First-principles data

crystal & symmetry & functional & remark & ΔE$_{mix}$ vs. P-4m2 InGaSb$_{2}$ and P-4m2 InGaP$_{2}$ [meV/atom] \\
\hline
orthorhombic In$_{2}$Ga$_{2}$Sb$_{3}$P & Fmm2, orthorhombic & SCAN & doubtful: it includes the strain energy of another functional's geometry & 27.07 \\